Relaxed structures from a DFT study of an As vacancy near the interface of pseudomorphic In0.5Al0.5As on In0.5Ga0.5As(001)

They can include metastable forms and reference structures, such as a clean host or a free molecule. Learned potentials proposed many of the starting structures, and made any amorphous part.

A periodic cell (Al24As95Ga24In48, charge +3), relaxed in r2SCAN:
191
Lattice="11.8138 0 0 0 11.8138 0 0 0 35.1779" pbc="T T T"
As 4.306 1.462 0.693
As 10.212 1.464 0.692
As 1.599 4.429 0.691
As 7.506 4.429 0.692
As 4.305 7.369 0.69
As 10.213 7.37 0.693
As 1.6 10.335 0.693
As 7.505 10.336 0.691
Ga 2.949 2.941 2.139
Ga 8.858 2.943 2.14
In 5.903 5.897 2.146
In 11.81 5.895 2.148
Ga 2.95 8.845 2.139
Ga 8.856 8.85 2.139
In 5.905 11.802 2.149
In 11.811 11.803 2.146
As 1.592 1.465 3.615
As 7.502 1.466 3.616
As 4.31 4.412 3.612
As 10.217 4.412 3.616
As 1.593 7.37 3.617
As 7.5 7.372 3.614
As 4.313 10.313 3.614
As 10.217 10.321 3.612
Ga 2.95 11.79 5.045
In 5.905 2.94 5.062
In 11.808 2.935 5.067
Ga 2.949 5.882 5.054
Ga 8.856 5.889 5.053
In 5.904 8.839 5.069
In 11.804 8.841 5.061
Ga 8.862 11.798 5.055
As 4.311 1.446 6.524
As 10.216 1.456 6.545
As 1.592 4.409 6.542
As 7.503 4.411 6.539
As 4.313 7.348 6.539
As 10.214 7.359 6.537
As 1.59 10.318 6.53
As 7.506 10.318 6.536
Ga 2.947 2.908 7.96
Ga 8.86 2.938 7.984
In 5.91 5.878 7.989
In 11.801 5.878 7.982
Ga 2.938 8.822 7.957
Ga 8.856 8.834 7.974
In 0.006 11.796 7.98
In 5.919 11.805 7.971
As 4.317 4.362 9.445
As 4.309 10.31 9.423
As 1.591 1.456 9.475
As 7.502 1.456 9.474
As 10.217 4.406 9.475
As 1.589 7.353 9.459
As 7.503 7.359 9.468
As 10.224 10.314 9.456
In 5.908 2.922 10.932
In 11.806 2.93 10.925
Ga 2.928 5.816 10.85
Ga 8.857 5.883 10.913
In 5.885 8.846 10.867
In 11.797 8.821 10.901
Ga 2.963 11.764 10.859
Ga 8.89 11.806 10.893
As 4.338 7.28 12.317
As 4.255 1.428 12.428
As 10.225 1.454 12.415
As 1.588 4.405 12.405
As 7.501 4.412 12.406
As 10.217 7.359 12.403
As 1.586 10.345 12.402
As 7.522 10.271 12.365
Ga 2.649 8.492 13.513
In 6.204 0.259 13.625
Ga 2.956 2.977 13.885
Ga 8.89 2.969 13.859
In 5.897 5.856 13.874
In 11.804 5.882 13.861
Ga 8.895 8.85 13.862
In 11.782 11.784 13.9
As 1.572 1.492 15.339
As 7.527 7.349 15.298
As 7.536 1.532 15.417
As 4.309 4.419 15.357
As 10.229 4.427 15.357
As 1.578 7.387 15.374
As 10.196 10.326 15.357
Ga 8.901 0.015 16.83
Ga 2.951 5.879 16.806
Ga 8.887 5.897 16.835
In 11.782 8.885 16.835
In 5.907 3.01 16.859
In 11.8 2.985 16.87
In 6.206 8.603 17.116
Ga 2.643 0.379 17.192
As 10.219 1.486 18.314
As 1.588 4.474 18.311
As 7.504 4.474 18.313
As 4.257 7.404 18.283
As 10.219 7.39 18.303
As 1.578 10.35 18.313
As 7.524 10.431 18.347
As 4.353 1.557 18.393
Al 2.938 3.036 19.827
Al 8.858 2.979 19.776
In 5.907 5.937 19.82
In 11.805 5.932 19.82
Al 2.962 8.906 19.812
Al 8.885 8.879 19.791
In 5.892 0.015 19.891
In 11.793 0.042 19.851
As 10.209 4.432 21.241
As 1.599 7.43 21.236
As 7.51 7.433 21.239
As 1.603 1.53 21.252
As 7.515 1.529 21.253
As 4.31 4.471 21.269
As 4.299 10.335 21.283
As 10.215 10.339 21.261
Al 2.942 0.034 22.727
Al 8.859 0.028 22.719
Al 8.86 5.926 22.704
Al 2.946 5.952 22.725
In 5.911 2.985 22.764
In 11.805 2.982 22.761
In 0.006 8.878 22.766
In 5.918 8.871 22.775
As 4.303 1.488 24.176
As 10.209 1.481 24.18
As 1.602 4.474 24.173
As 7.515 4.475 24.179
As 4.303 7.391 24.19
As 10.207 7.383 24.171
As 1.601 10.38 24.183
As 7.515 10.378 24.18
Al 2.949 2.977 25.637
Al 8.858 2.973 25.638
Al 2.951 8.885 25.644
Al 8.861 8.876 25.637
In 5.904 0.022 25.677
In 11.808 0.02 25.683
In 5.905 5.923 25.683
In 11.809 5.925 25.677
As 1.604 1.511 27.101
As 7.51 1.509 27.102
As 4.302 4.428 27.104
As 10.21 4.429 27.103
As 1.602 7.415 27.101
As 7.512 7.416 27.102
As 4.304 10.341 27.104
As 10.209 10.334 27.104
Al 2.95 0.015 28.558
Al 8.857 0.011 28.557
In 5.904 2.964 28.593
In 11.811 2.965 28.593
Al 2.95 5.919 28.557
Al 8.858 5.919 28.558
In 5.905 8.873 28.592
In 11.811 8.871 28.593
As 4.302 1.472 30.028
As 10.209 1.471 30.025
As 1.604 4.452 30.026
As 7.51 4.452 30.025
As 4.302 7.379 30.025
As 10.209 7.378 30.027
As 1.604 10.359 30.025
As 7.511 10.359 30.027
In 5.903 0.004 31.503
In 11.811 0.004 31.503
Al 2.95 2.958 31.479
Al 8.857 2.958 31.477
In 5.903 5.911 31.502
In 11.81 5.911 31.503
Al 2.95 8.865 31.477
Al 8.857 8.864 31.479
As 1.602 1.486 32.95
As 7.509 1.487 32.949
As 4.303 4.421 32.95
As 10.209 4.421 32.949
As 1.602 7.394 32.948
As 7.509 7.393 32.949
As 4.303 10.328 32.949
As 10.21 10.328 32.95
In 5.903 2.949 34.416
In 11.81 2.95 34.414
Al 2.95 5.903 34.397
Al 8.857 5.903 34.398
In 5.903 8.857 34.414
In 11.81 8.856 34.415
Al 2.951 11.809 34.398
Al 8.857 11.811 34.397

A periodic cell (Al24As95Ga24In48, charge +2, net moment 1 μB), relaxed in r2SCAN:
191
Lattice="11.8138 0 0 0 11.8138 0 0 0 35.1779" pbc="T T T"
As 4.316 1.456 0.705
As 10.222 1.46 0.7
As 1.607 4.421 0.701
As 7.515 4.42 0.701
As 4.315 7.366 0.699
As 10.223 7.365 0.703
As 1.609 10.326 0.701
As 7.513 10.327 0.701
Ga 2.955 2.933 2.17
Ga 8.864 2.934 2.171
In 0 5.885 2.177
In 5.906 5.887 2.171
Ga 2.957 8.838 2.171
Ga 8.862 8.841 2.17
In 0 11.794 2.171
In 5.907 11.789 2.18
As 1.602 1.447 3.637
As 7.514 1.447 3.64
As 4.322 4.397 3.636
As 10.23 4.395 3.643
As 1.607 7.352 3.641
As 7.51 7.353 3.636
As 4.324 10.294 3.645
As 10.229 10.306 3.636
In 0.001 2.911 5.119
In 5.91 2.918 5.109
Ga 2.96 5.866 5.107
Ga 8.86 5.869 5.105
In 0.002 8.825 5.108
In 5.91 8.81 5.124
Ga 2.955 11.773 5.101
Ga 8.87 11.778 5.107
As 4.324 1.423 6.563
As 10.232 1.424 6.588
As 1.61 4.381 6.577
As 7.509 4.386 6.577
As 4.33 7.312 6.591
As 10.227 7.338 6.567
As 1.599 10.295 6.575
As 7.513 10.295 6.571
Ga 2.962 2.884 8.035
Ga 8.859 2.901 8.046
In 11.811 5.852 8.034
Ga 2.962 8.808 8.027
Ga 8.865 8.809 8.036
In 5.918 11.77 8.043
In 5.907 5.822 8.081
In 0.007 11.759 8.067
As 1.617 1.42 9.528
As 7.502 1.426 9.524
As 4.347 4.282 9.542
As 10.227 4.371 9.502
As 1.606 7.324 9.49
As 7.506 7.335 9.504
As 4.319 10.286 9.494
As 10.204 10.29 9.522
Ga 2.949 5.788 10.907
In 11.804 8.791 10.947
In 0.001 2.894 10.976
Ga 8.86 5.845 10.957
In 5.943 8.855 10.96
Ga 3.013 11.777 10.984
Ga 8.834 11.766 11.007
In 5.9 2.789 11.097
As 4.362 7.261 12.339
As 10.225 1.427 12.445
As 1.614 4.361 12.432
As 7.496 4.383 12.434
As 10.227 7.319 12.416
As 1.584 10.325 12.427
As 7.455 10.325 12.497
As 4.371 1.246 12.63
Ga 2.679 8.487 13.546
Ga 8.848 8.801 13.849
Ga 3.01 2.907 13.89
Ga 8.831 2.891 13.895
In 11.795 5.824 13.882
In 5.944 5.871 13.932
In 11.776 11.754 13.948
In 5.783 11.404 14.307
As 7.444 1.421 15.342
As 1.565 1.499 15.346
As 4.308 4.423 15.359
As 10.163 4.42 15.355
As 1.554 7.366 15.361
As 7.457 7.447 15.364
As 10.143 10.322 15.359
In 5.801 9.258 16.451
Ga 8.836 0.052 16.849
In 5.949 2.987 16.805
Ga 3.002 5.954 16.816
Ga 8.833 5.961 16.815
In 11.775 8.908 16.798
In 11.794 3.021 16.854
Ga 2.707 0.355 17.14
As 4.367 7.6 18.085
As 7.454 10.364 18.234
As 10.216 1.518 18.293
As 1.609 4.507 18.277
As 7.496 4.493 18.283
As 10.221 7.409 18.276
As 1.572 10.373 18.284
As 4.367 1.582 18.372
Al 8.857 3.01 19.743
In 5.895 6.069 19.651
Al 2.997 8.909 19.707
Al 8.834 8.901 19.701
In 5.941 0.007 19.797
In 11.791 0.068 19.802
Al 2.951 3.066 19.785
In 0.003 5.957 19.773
As 7.51 1.547 21.215
As 1.608 1.553 21.216
As 10.214 4.467 21.212
As 4.334 4.56 21.171
As 1.62 7.463 21.181
As 7.503 7.452 21.194
As 4.3 10.369 21.218
As 10.187 10.359 21.195
Al 8.858 0.05 22.668
Al 2.953 0.054 22.671
In 5.902 3.041 22.665
In 11.809 3.005 22.708
Al 2.956 5.981 22.662
Al 8.854 5.957 22.657
In 0.003 8.912 22.677
In 5.909 8.905 22.699
As 4.311 1.533 24.12
As 10.211 1.506 24.145
As 1.611 4.499 24.131
As 7.511 4.494 24.138
As 4.306 7.423 24.15
As 10.214 7.419 24.126
As 1.6 10.397 24.137
As 7.511 10.396 24.141
In 11.812 0.04 25.629
In 5.903 0.055 25.612
Al 2.953 3.002 25.592
Al 8.856 2.995 25.596
In 5.905 5.948 25.627
In 11.811 5.952 25.617
Al 2.949 8.908 25.599
Al 8.862 8.901 25.593
As 1.608 1.527 27.069
As 7.511 1.525 27.073
As 4.306 4.454 27.075
As 10.214 4.456 27.069
As 1.603 7.432 27.073
As 7.515 7.432 27.072
As 4.307 10.372 27.067
As 10.212 10.359 27.075
Al 2.951 0.033 28.529
Al 8.857 0.029 28.53
Al 2.95 5.938 28.53
Al 8.859 5.936 28.529
In 5.904 8.895 28.547
In 5.903 2.983 28.555
In 11.811 2.984 28.551
In 11.81 8.889 28.556
As 4.306 1.489 30.01
As 10.214 1.489 30.006
As 1.607 4.461 30.008
As 7.514 4.461 30.007
As 4.308 7.399 30.005
As 10.213 7.395 30.01
As 1.607 10.369 30.007
As 7.513 10.368 30.008
In 5.904 0.014 31.485
In 11.811 0.015 31.484
Al 2.951 2.969 31.468
Al 8.859 2.968 31.467
In 5.904 5.923 31.483
In 11.811 5.921 31.485
Al 2.952 8.876 31.466
Al 8.858 8.875 31.468
As 1.608 1.488 32.945
As 7.514 1.488 32.944
As 4.311 4.429 32.945
As 10.217 4.429 32.945
As 1.608 7.395 32.943
As 7.514 7.395 32.945
As 4.31 10.336 32.945
As 10.217 10.335 32.945
In 5.905 2.95 34.42
In 11.812 2.951 34.418
Al 2.952 5.905 34.405
Al 8.86 5.905 34.407
In 5.904 8.858 34.418
In 11.812 8.857 34.419
Al 2.954 11.811 34.407
Al 8.859 11.812 34.406

A periodic cell (Al24As95Ga24In48, charge -4, net moment 1 μB), relaxed in r2SCAN:
191
Lattice="11.8138 0 0 0 11.8138 0 0 0 35.1779" pbc="T T T"
As 4.325 1.437 0.696
As 10.231 1.439 0.697
As 1.614 4.423 0.699
As 7.52 4.424 0.701
As 4.324 7.344 0.696
As 10.231 7.344 0.695
As 1.614 10.329 0.701
As 7.522 10.33 0.698
Ga 2.975 2.927 2.172
Ga 8.882 2.928 2.172
In 0.02 5.885 2.189
In 5.926 5.885 2.196
Ga 2.977 8.832 2.171
Ga 8.883 8.835 2.171
In 0.02 11.793 2.195
In 5.929 11.79 2.189
As 7.531 1.452 3.649
As 10.251 4.387 3.647
As 1.624 7.357 3.65
As 4.35 10.286 3.645
As 1.625 1.452 3.654
As 4.339 4.388 3.651
As 7.53 7.361 3.653
As 10.247 10.296 3.65
In 0.033 2.921 5.147
In 5.94 2.919 5.141
Ga 2.989 5.872 5.125
Ga 8.893 5.87 5.115
In 0.037 8.83 5.141
Ga 2.993 11.769 5.109
Ga 8.897 11.782 5.122
In 5.942 8.823 5.155
As 4.358 1.407 6.58
As 10.264 1.422 6.598
As 1.638 4.394 6.598
As 7.543 4.397 6.587
As 4.354 7.324 6.603
As 10.261 7.329 6.581
As 1.648 10.3 6.586
As 7.544 10.31 6.598
Ga 3.003 2.885 8.058
Ga 8.9 2.909 8.065
In 5.947 5.845 8.099
In 0.045 5.872 8.088
Ga 3.005 8.818 8.078
Ga 8.916 8.816 8.064
In 0.063 11.767 8.085
In 5.951 11.769 8.105
As 1.656 1.427 9.549
As 7.554 1.442 9.546
As 4.379 4.307 9.531
As 10.265 4.372 9.525
As 1.651 7.339 9.539
As 7.539 7.355 9.519
As 10.306 10.262 9.525
As 4.354 10.285 9.553
In 0.045 2.898 11.023
Ga 3.023 5.811 10.972
Ga 8.899 5.864 10.989
Ga 8.933 11.747 10.987
In 5.94 2.844 11.102
In 0.094 8.825 11.068
In 5.952 8.812 11.051
Ga 3.012 11.765 11.07
As 4.359 7.254 12.424
As 10.261 7.325 12.444
As 7.583 10.308 12.442
As 10.278 1.407 12.474
As 1.654 4.366 12.465
As 7.543 4.403 12.466
As 4.413 1.318 12.598
As 1.713 10.26 12.552
Ga 8.9 2.919 13.925
In 0.006 5.826 13.919
Ga 8.846 8.759 13.937
Ga 3.018 2.887 13.958
In 6.025 5.941 13.995
Ga 3.14 8.727 14.036
In 0.077 11.76 13.978
In 5.979 11.535 14.16
As 1.533 7.342 15.348
As 7.521 1.488 15.363
As 10.217 4.405 15.385
As 4.321 4.458 15.379
As 10.194 10.331 15.367
As 1.687 1.409 15.456
As 7.355 7.597 15.507
In 4.631 9.85 15.941
Ga 8.789 6.001 16.724
In 0.029 2.931 16.834
In 5.901 2.953 16.83
Ga 2.954 5.989 16.843
In 11.805 8.878 16.825
Ga 8.78 11.777 16.872
Ga 3.079 11.726 17
As 4.343 7.693 18.011
As 7.263 10.214 18.046
As 10.164 1.514 18.289
As 1.584 4.479 18.293
As 7.472 4.514 18.259
As 10.162 7.421 18.275
As 4.305 1.566 18.399
As 1.477 10.396 18.379
In 5.832 6.124 19.545
Al 8.727 8.965 19.61
Al 8.814 3.021 19.711
In 11.771 5.959 19.716
Al 2.923 8.878 19.667
In 5.965 11.789 19.666
In 11.71 0.059 19.798
Al 2.941 3.052 19.776
As 1.574 1.535 21.218
As 7.48 1.524 21.194
As 10.178 4.471 21.205
As 4.308 4.588 21.157
As 1.574 7.43 21.196
As 7.468 7.447 21.159
As 4.273 10.377 21.168
As 10.098 10.359 21.205
Al 2.935 0.033 22.63
In 5.869 3.036 22.594
Al 8.809 5.962 22.618
In 5.866 8.907 22.623
In 11.763 8.911 22.619
Al 8.807 0.049 22.66
In 11.781 2.998 22.665
Al 2.926 5.971 22.652
As 4.285 1.53 24.101
As 10.183 1.505 24.141
As 1.581 4.479 24.134
As 7.481 4.474 24.119
As 4.282 7.429 24.14
As 10.176 7.417 24.116
As 1.571 10.375 24.117
As 7.463 10.376 24.138
In 5.868 0.048 25.582
In 11.792 0.027 25.59
Al 2.93 2.983 25.571
Al 8.829 2.99 25.576
In 5.88 5.939 25.587
In 11.78 5.947 25.583
Al 2.921 8.898 25.579
Al 8.828 8.892 25.572
As 1.589 1.506 27.062
As 7.488 1.508 27.064
As 4.285 4.443 27.061
As 10.19 4.448 27.061
As 1.58 7.415 27.064
As 7.491 7.412 27.064
As 10.19 10.349 27.061
As 4.278 10.363 27.062
Al 2.934 0.02 28.521
Al 8.842 0.017 28.513
In 5.888 2.974 28.537
In 11.796 2.974 28.53
Al 2.934 5.923 28.513
Al 8.842 5.925 28.518
In 5.886 8.885 28.527
In 11.793 8.88 28.537
As 4.297 1.474 30.003
As 10.204 1.473 29.995
As 1.593 4.448 30.001
As 7.5 4.45 30.002
As 4.296 7.381 29.994
As 10.203 7.38 30.002
As 1.591 10.356 30.002
As 7.499 10.355 30
In 5.9 0.005 31.487
In 11.805 0.006 31.486
Al 2.946 2.956 31.457
Al 8.854 2.955 31.451
In 5.898 5.914 31.483
In 11.807 5.911 31.487
Al 2.946 8.862 31.451
Al 8.852 8.863 31.456
As 1.607 1.482 32.941
As 7.516 1.484 32.939
As 4.304 4.411 32.937
As 10.21 4.407 32.935
As 1.609 7.391 32.939
As 7.514 7.389 32.94
As 4.303 10.314 32.935
As 10.211 10.317 32.937
In 0.004 2.946 34.43
In 5.911 2.944 34.43
Al 2.957 5.894 34.4
Al 8.866 5.893 34.399
In 0.004 8.851 34.43
In 5.911 8.853 34.43
Al 2.96 11.8 34.4
Al 8.865 11.802 34.4

A periodic cell (Al24As95Ga24In48, charge -4, net moment 1 μB), relaxed in r2SCAN:
191
Lattice="11.8138 0 0 0 11.8138 0 0 0 35.1779" pbc="T T T"
As 4.313 1.45 0.706
As 10.218 1.452 0.7
As 1.603 4.443 0.696
As 7.51 4.435 0.702
As 4.311 7.359 0.7
As 10.221 7.358 0.703
As 1.602 10.342 0.702
As 7.511 10.349 0.697
Ga 2.94 2.932 2.177
Ga 8.853 2.929 2.179
In 5.897 5.882 2.205
In 11.806 5.882 2.196
Ga 2.946 8.836 2.178
Ga 8.849 8.837 2.176
In 5.896 11.782 2.197
In 11.803 11.79 2.206
As 1.587 1.457 3.657
As 7.492 1.457 3.65
As 4.304 4.391 3.658
As 10.216 4.387 3.652
As 1.591 7.363 3.654
As 7.497 7.36 3.655
As 4.306 10.285 3.654
As 10.21 10.299 3.658
Ga 8.832 5.849 5.126
Ga 2.946 5.871 5.135
Ga 2.928 11.76 5.122
Ga 8.842 11.775 5.13
In 5.89 2.913 5.155
In 11.788 2.9 5.157
In 5.878 8.793 5.157
In 11.804 8.826 5.152
As 4.296 1.404 6.581
As 10.192 1.418 6.612
As 1.584 4.391 6.588
As 7.483 4.386 6.614
As 4.307 7.302 6.634
As 10.2 7.322 6.574
As 1.583 10.3 6.61
As 7.462 10.306 6.58
Ga 8.821 8.798 8.039
Ga 2.936 2.883 8.06
Ga 8.81 2.879 8.102
In 11.79 5.855 8.079
Ga 2.954 8.819 8.09
In 5.869 11.754 8.114
In 11.781 11.752 8.11
In 5.879 5.803 8.155
As 1.571 1.443 9.534
As 10.193 4.364 9.523
As 1.589 7.326 9.514
As 7.476 7.35 9.534
As 10.14 10.272 9.504
As 7.464 1.4 9.58
As 4.324 4.239 9.589
As 4.292 10.277 9.578
In 11.75 8.798 10.946
In 11.777 2.9 11.034
Ga 2.967 5.815 10.955
Ga 8.823 5.836 10.995
In 5.98 8.882 11.092
Ga 8.752 11.666 11.084
Ga 2.92 11.796 11.054
In 5.838 2.706 11.208
As 10.149 1.428 12.447
As 1.588 4.399 12.439
As 4.295 7.316 12.365
As 10.197 7.321 12.427
As 1.484 10.297 12.381
As 7.463 4.359 12.467
As 7.314 10.46 12.683
As 4.312 1.149 12.75
Ga 8.812 8.876 13.816
Ga 3.077 8.974 13.799
Ga 2.931 2.884 13.888
In 0.027 5.918 13.924
In 5.887 5.903 13.901
In 11.786 11.811 13.911
Ga 8.759 2.844 13.989
In 4.644 10.878 14.835
As 7.289 1.251 15.188
As 10.18 4.437 15.324
As 7.536 7.374 15.335
As 1.661 7.464 15.279
As 1.476 1.577 15.381
As 4.306 4.399 15.356
As 10.192 10.321 15.357
In 6.037 9.161 16.536
Ga 8.81 0.089 16.733
Ga 3.08 0.171 16.653
In 5.998 2.906 16.737
In 11.771 3.063 16.843
Ga 8.883 5.934 16.781
Ga 3.003 5.992 16.752
In 0.068 8.918 16.777
As 4.41 7.573 18.103
As 1.693 10.454 18.182
As 10.209 1.518 18.273
As 4.321 1.603 18.311
As 1.636 4.524 18.265
As 7.516 4.469 18.253
As 10.253 7.439 18.253
As 7.577 10.395 18.304
In 5.918 6.039 19.61
Al 3.005 8.94 19.622
In 0.059 0.048 19.663
In 5.923 0.064 19.68
Al 8.875 3.007 19.711
Al 2.998 3.068 19.736
In 0.031 5.98 19.719
Al 8.918 8.925 19.721
As 1.634 1.549 21.182
As 7.527 1.534 21.197
As 10.239 4.482 21.194
As 4.356 4.562 21.183
As 7.541 7.438 21.176
As 1.66 7.475 21.162
As 4.329 10.388 21.175
As 10.274 10.403 21.198
Al 2.985 0.061 22.623
Al 8.896 0.059 22.632
In 0.028 3.004 22.645
In 5.933 3.037 22.623
Al 2.989 5.999 22.635
Al 8.885 5.962 22.634
In 0.056 8.926 22.642
In 5.938 8.919 22.625
As 4.337 1.538 24.108
As 10.24 1.525 24.132
As 1.637 4.501 24.111
As 7.539 4.492 24.13
As 4.341 7.449 24.136
As 10.251 7.435 24.112
As 1.646 10.405 24.134
As 7.542 10.395 24.115
In 0.026 0.047 25.593
In 5.933 0.055 25.574
Al 2.978 3.008 25.562
Al 8.885 3.003 25.581
In 0.026 5.955 25.584
In 5.931 5.957 25.592
Al 2.986 8.919 25.588
Al 8.89 8.907 25.563
As 1.634 1.534 27.054
As 7.535 1.526 27.061
As 4.327 4.463 27.058
As 10.241 4.467 27.062
As 1.63 7.435 27.061
As 7.543 7.438 27.055
As 4.341 10.384 27.065
As 10.235 10.368 27.059
Al 2.975 0.043 28.514
Al 8.88 0.032 28.516
In 0.023 2.986 28.536
In 5.924 2.986 28.536
Al 2.973 5.941 28.517
Al 8.882 5.945 28.513
In 0.018 8.893 28.537
In 5.933 8.895 28.534
As 4.326 1.496 30.005
As 10.236 1.491 29.995
As 1.624 4.469 30.003
As 7.53 4.473 29.991
As 4.33 7.4 29.994
As 10.232 7.401 30.003
As 1.625 10.382 29.991
As 7.532 10.376 30.004
Al 8.872 2.972 31.445
Al 2.966 8.88 31.445
In 0.013 0.015 31.487
In 5.917 0.015 31.492
Al 2.966 2.973 31.465
In 0.011 5.922 31.492
In 5.92 5.922 31.487
Al 8.874 8.878 31.464
As 1.618 1.499 32.943
As 7.527 1.507 32.931
As 4.319 4.429 32.944
As 10.219 4.423 32.937
As 1.621 7.415 32.93
As 7.525 7.405 32.943
As 4.312 10.33 32.937
As 10.225 10.336 32.944
Al 8.857 0.003 34.398
In 5.909 2.943 34.437
In 0.003 2.954 34.437
Al 2.95 5.91 34.398
Al 8.868 5.903 34.406
In 0.003 8.851 34.434
In 5.91 8.861 34.437
Al 2.961 11.81 34.407

A periodic cell (Al24As95Ga24In48, charge -3), relaxed in r2SCAN:
191
Lattice="11.8138 0 0 0 11.8138 0 0 0 35.1779" pbc="T T T"
As 4.326 1.447 0.703
As 10.232 1.447 0.701
As 1.619 4.425 0.703
As 7.525 4.425 0.704
As 4.325 7.351 0.699
As 10.232 7.355 0.702
As 1.619 10.331 0.704
As 7.528 10.332 0.701
Ga 2.972 2.93 2.178
Ga 8.88 2.929 2.176
In 0.019 5.886 2.194
In 5.925 5.886 2.196
Ga 2.975 8.833 2.175
Ga 8.88 8.838 2.178
In 0.019 11.794 2.195
In 5.928 11.79 2.194
As 1.623 1.454 3.647
As 7.53 1.455 3.645
As 4.339 4.388 3.646
As 10.249 4.386 3.642
As 1.623 7.36 3.646
As 7.528 7.364 3.646
As 4.348 10.284 3.639
As 10.248 10.296 3.645
In 0.029 2.919 5.147
In 5.934 2.915 5.144
Ga 2.982 5.868 5.125
Ga 8.889 5.867 5.114
In 0.031 8.826 5.144
Ga 2.99 11.766 5.107
Ga 8.89 11.777 5.123
In 5.938 8.82 5.155
As 4.354 1.401 6.576
As 10.261 1.416 6.591
As 1.634 4.393 6.594
As 7.538 4.397 6.581
As 4.351 7.318 6.595
As 10.256 7.323 6.577
As 1.644 10.301 6.579
As 7.54 10.308 6.592
Ga 2.997 2.879 8.058
Ga 8.892 2.902 8.062
In 5.941 5.839 8.103
In 0.039 5.867 8.09
Ga 2.997 8.812 8.074
Ga 8.909 8.81 8.063
In 0.055 11.76 8.088
In 5.944 11.763 8.107
As 1.648 1.424 9.543
As 7.548 1.438 9.538
As 4.372 4.3 9.525
As 10.259 4.364 9.517
As 1.645 7.336 9.532
As 7.533 7.352 9.514
As 4.348 10.276 9.544
As 10.299 10.254 9.52
In 0.038 2.893 11.026
Ga 3.019 5.806 10.969
Ga 8.893 5.857 10.985
Ga 8.926 11.741 10.984
In 5.935 2.839 11.101
In 0.089 8.82 11.069
In 5.945 8.805 11.053
Ga 3.003 11.758 11.065
As 4.353 7.249 12.42
As 10.256 7.317 12.435
As 7.575 10.306 12.437
As 10.272 1.4 12.468
As 1.649 4.364 12.459
As 7.539 4.398 12.459
As 1.71 10.255 12.547
As 4.407 1.31 12.589
Ga 8.895 2.914 13.924
In 0.002 5.824 13.919
Ga 8.841 8.754 13.933
Ga 3.012 2.881 13.955
In 6.02 5.934 13.992
Ga 3.144 8.729 14.038
In 0.073 11.755 13.977
In 5.968 11.526 14.162
As 1.532 7.342 15.343
As 7.513 1.483 15.357
As 10.215 4.399 15.38
As 4.317 4.452 15.374
As 10.189 10.325 15.361
As 1.685 1.402 15.451
As 7.349 7.591 15.5
In 4.643 9.834 15.963
Ga 8.787 5.998 16.721
In 0.027 2.928 16.831
In 5.898 2.95 16.828
Ga 2.949 5.985 16.839
In 11.802 8.874 16.823
Ga 8.774 11.775 16.868
Ga 3.081 11.722 16.999
As 4.339 7.685 18.012
As 7.26 10.213 18.044
As 10.162 1.51 18.283
As 1.582 4.476 18.29
As 7.472 4.511 18.256
As 10.159 7.418 18.272
As 4.304 1.563 18.397
As 1.477 10.394 18.374
In 5.835 6.121 19.546
Al 8.728 8.964 19.608
Al 8.816 3.019 19.709
In 11.772 5.959 19.714
Al 2.922 8.879 19.668
In 5.965 11.789 19.666
In 11.711 0.06 19.795
Al 2.942 3.052 19.774
As 1.575 1.535 21.216
As 7.481 1.525 21.194
As 10.181 4.471 21.205
As 4.31 4.588 21.158
As 1.574 7.43 21.196
As 7.47 7.448 21.159
As 4.274 10.378 21.169
As 10.1 10.36 21.204
Al 2.938 0.035 22.63
In 5.872 3.038 22.594
Al 8.813 5.964 22.618
In 5.869 8.909 22.623
In 11.766 8.914 22.618
Al 8.81 0.05 22.659
In 11.784 3 22.664
Al 2.929 5.973 22.651
As 4.288 1.534 24.103
As 10.186 1.508 24.143
As 1.586 4.481 24.136
As 7.485 4.476 24.121
As 4.285 7.432 24.143
As 10.179 7.42 24.119
As 1.575 10.377 24.119
As 7.467 10.378 24.14
In 11.796 0.032 25.589
In 5.874 0.052 25.58
Al 2.936 2.988 25.574
Al 8.834 2.994 25.578
In 5.885 5.943 25.585
In 11.785 5.951 25.582
Al 2.926 8.903 25.58
Al 8.834 8.897 25.575
As 1.593 1.51 27.067
As 7.494 1.512 27.068
As 4.292 4.45 27.067
As 10.197 4.454 27.066
As 1.586 7.418 27.069
As 7.496 7.416 27.069
As 4.285 10.369 27.067
As 10.197 10.355 27.067
Al 2.939 0.025 28.524
Al 8.847 0.023 28.517
In 5.894 2.978 28.537
In 11.801 2.978 28.53
Al 2.94 5.929 28.517
Al 8.848 5.93 28.521
In 5.891 8.89 28.528
In 11.799 8.885 28.537
As 4.301 1.482 30.008
As 10.209 1.482 30.003
As 1.599 4.451 30.005
As 7.507 4.452 30.008
As 4.301 7.391 30.001
As 10.207 7.388 30.007
As 1.599 10.359 30.009
As 7.506 10.359 30.004
In 5.905 0.009 31.483
In 11.81 0.011 31.482
Al 2.951 2.961 31.463
Al 8.859 2.961 31.462
In 5.903 5.919 31.48
In 11.811 5.916 31.482
Al 2.951 8.868 31.462
Al 8.857 8.868 31.462
As 1.61 1.484 32.946
As 7.517 1.485 32.944
As 4.313 4.418 32.942
As 10.219 4.418 32.944
As 1.61 7.391 32.944
As 7.516 7.392 32.944
As 4.312 10.325 32.944
As 10.219 10.325 32.942
In 0.008 2.948 34.431
In 5.915 2.948 34.431
Al 2.962 5.898 34.403
Al 8.868 5.9 34.405
In 0.008 8.855 34.43
In 5.915 8.855 34.431
Al 2.962 11.806 34.406
Al 8.87 11.806 34.403
